DFT results

Sc$_{2}$CS (P6$_{3}$/mmc, #194), (11$\bar{2}$0) slab, thickness t = 6.8 Å
functional: DFT (r2SCAN)
computed band-gap energy: 1.18 eV

Sc$_{4}$ZrZn (P4/mmm, #123), (110) slab, thickness t = 4.5 Å
functional: DFT (PBEsol)
computed band-gap energy: 0.00 eV

ordered YNi$_{2}$Sn$_{0.5}$Ge$_{1.5}$ (P$\bar{4}$m2, #115), neutral native Ge interstitial (Ge$_\text{i}$), 30-atom host supercell, chemical potentials taken from the elemental phases
functional: rVV10
remark: doubtful: it includes the strain energy of another functional's geometry
formation energy E$_{f}$: 2.81 eV

Rb$_{2}$NaMgF$_{6}$ (Fm$\bar{3}$m, #225), Sc-for-Mg substitution (Sc$_\text{Mg}$), 1 out of 4
functional: v2-sregTM
average DOS within approximately ±0.4 eV of the Fermi level: 1.265 states/eV per atom